crystal	symmetry	system	theory	remark	surface energy σ [J/m2]
B2Hf2Re(301) surface	P4/mbm	-	PBEsol	-	3.5
NPt2Zr4(210) surface	Fd-3m	-	r²SCAN	-	2.2
S3Si2Te(110) surface	C2	-	r²SCAN	-	0.6
α-NaO3V(20-1) surface	-	-	r2SCAN+rVV10	-	0.6
B2NbTa2(210) surface	Cmmm	-	r²SCAN	-	3.6
Ge2HfN4(100) surface	P4122	-	r²SCAN	-	1.4
Y3InN3	P4/mmm	(001) surface	r²SCAN	-	0.4
majindeite (Mg2Mo3O8)	-	(10-13) face	r²SCAN	may be polar	1.5
AsCuSeTe(10-2) surface	P21/m	-	r²SCAN	perhaps lowered by a distortion	0.1
Rb2SnTe4(011) surface	Pnma	-	r²SCAN	perhaps lowered by a distortion	0.2
BN(110) surface	F-43m	-	LDA	-	3.5
N4TiZr2(201) surface	Pnma	-	r²SCAN	-	1.5